Calculated properties

HfO2 [Pca21], Sn on Hf's site; DFT-r2SCAN; nearest-neighbour Sn–O distance, charge state -2: 2.18 Å; off-center distance of the Sn dopant, charge state -2: 0.14 Å
bulk GaAs (F-43m) in which 3.7% of the arsenic sites are occupied by germanium (impurity density 8.1×10²⁰ cm⁻³), neutral dopants in a periodic supercell, undoped r2SCAN lattice parameters, without SOC; DFT-r2SCAN (remark: not checked against measurements); energy shift upon doping of the lowest component of the split valence band maximum: -0.552 eV; spectral weight (SW) of the lowest of the levels split from the top of the valence band: 9 %; shift caused by doping in the second lowest of the levels split from the top of the valence band: 0.157 eV; spectral weight of the second-lowest VBM-derived level: 90 %
layer of ethylbenzene adsorbed on the Ru(10-15) surface, 1.69 nm² cell, PhEt: ethylbenzene; RPBE//rev-vdW-DF2 (remark: not checked against measurements); average binding energy per adsorbate at 0.6 per nm², with negative meaning bound: -0.89 eV; average binding energy per adsorbate at 1.2 per nm², with negative meaning bound: -0.57 eV; average binding energy per adsorbate at 1.8 per nm², with negative meaning bound: -0.50 eV; average binding energy per adsorbate at 2.4 per nm², with negative meaning bound: -0.34 eV
atomic O adsorbed on Mo(110) precovered with 1.7 PhEt per nm², 1.75 nm² cell, PhEt: ethylbenzene; rev-vdW-DF2 (remark: the search may have missed a lower arrangement of the layer); adsorbate net charge from Bader charge analysis: -1.10 e; change in surface work function after adsorption: 0.01 eV; ω$_{max}$ of the adsorbate (harmonic): 478 1/cm
α-cristobalite SiO2(101) with 2.4 OSiMe3 and 2.4 OH per nm², Xe atom (no bond to the surface) of reacted XeF2 (split into Xe (with no bond to the surface), F (on Si) and CH3F (with CH3 from the slab, with no bond to the surface)), coverage 0.61 per nm²; r²SCAN on r²SCAN+rVV10 geometries (remark: one of several forms of this termination; other products may be lower); Q$_{Bader}$ of Xe (ground state): 0.03 e; Bader charge of Xe with the core hole (hole charge included): 0.94 e; ΔN$_{Bader}$ of the adsorbate (core-hole state minus ground state, overestimates charge transfer): 0.08
Si(111), with one H on each top Si atom, etch step (*Si)2SiF2 + HF(g) + H2O(g) → (*Si)SiF3 + *SiH + H2O(g) (HF breaking the Si-Si back bond, with H2O as the proton's relay; once the site has reacted with 1 HF), 1.15 nm² cell; r²SCAN+rVV10 (remark: not checked against measurements); ΔE$_{co}$-ads of the two molecules prior to reaction (negative means binding): -0.78 eV; overall reaction energy, separated reactants to separated products: -1.24 eV; reaction energy with products still adsorbed, relative to the separated reactants: -1.47 eV; E$_{des}$ of the gaseous product: 0.24 eV
AlH2Cp adsorbed on Al/Sc-terminated Al3Sc(111); r²SCAN+rVV10//rev-vdW-DF2 (remark: the same calculation in rev-vdW-DF2 missed its lab check on binding energies; some starts fell apart, so it may be short-lived); ΔG$_{ads}$ (harmonic approximation, 200 °C, 10 Pa): -0.54 eV; ΔG$_{ads}$ (harmonic approximation, 300 °C, 10 Pa): -0.26 eV; ΔG$_{ads}$ (harmonic approximation, 400 °C, 10 Pa): 0.01 eV
gas-phase ionizing electron–SeO$_{2}$F$_{2}$ collision yielding F + SeO$_{2}$F⁺ + 2e with the ion in a rearranged structure; PBE0-D3(BJ)//ωB97X-D3(BJ) (remark: not checked against measurements); E$_{th}$ (thermochemical, 0 K): 14.07 eV
scandium-doped wurtzite AlN (37.5% of cation sites), unstressed, disorder represented by a single Al$_{30}$Sc$_{18}$N$_{48}$ quasirandom cell; r²SCAN+rVV10; mass density ρ: 3.399 g/cm³; effective polar phonon frequency normal to the c axis: 609 1/cm; effective IR-active phonon frequency for E ∥ c: 487 1/cm
formation of Al(CH$_{3}$CH(CH$_{2}$)CH$_{3}$)(Cp)* and CH$_{3}$CH(CH$_{2}$)CH$_{3}$* from Al(CH$_{3}$CH(CH$_{2}$)CH$_{3}$)2(Cp)* on CoAl(110) terminated by both Al and Co atoms; rev-vdW-DF2 (remark: this method missed its lab check); forward barrier E$_{a}$,fwd, referenced to the adsorbed reactant: 0.36 eV; transition-state energy relative to the gas-phase reactant: -2.64 eV
amorphous indium zinc oxide with an atomic In:Zn ratio of 1:2, Zn atom (neighbours O at 1.94, 1.99, 2.06 and 2.24 Å; H at 1.66 Å; nearest metal Zn at 2.76 Å; 1.66 Å from the defect) at interstitial H (charge 0; as H on metal; nearest metals Zn at 1.7 Å, Zn at 1.8 Å, In at 2.8 Å, Zn at 2.9 Å and Zn at 3.3 Å); HSE06 on r²SCAN geometries (remark: a learned potential made the glass; the structure isn't a minimum in HSE06; this form is never the stable one in HSE06); s-channel spin population in the atom's projector augmented-wave sphere: -0.006 electrons; p-electron spin moment of the atom within its PAW sphere: 0.007 electrons; local d spin magnetization in the PAW sphere: 0.054 electrons
Ti(CH3CH(CH2)CH3)CpCl2 adsorbed on Al-terminated Al3Ti(110); r²SCAN+rVV10//rev-vdW-DF2 (remark: the same calculation in rev-vdW-DF2 missed its lab check); formation energy referenced to solid Ti and gas-phase CH$_{4}$, HCl and H$_{2}$: 4.66 eV